First-principles data

Within DFT-LDA, monolayer GeS in the SnS structure (at +2% biaxial strain, relaxed from a polar start) (remark: not checked against measurements) is found to have a 2D stress in the armchair direction (tensile positive) of 1.05 N/m and a 2D stress in the zigzag direction (tensile positive) of 1.60 N/m.